DFT results

According to r²SCAN, LiLa2NbO6 (space group P21/c) (remark: with a line 90% as strong at 159 cm⁻¹) has a position of the strongest Raman peak between 120 and 400 cm⁻¹ of 129 cm-1.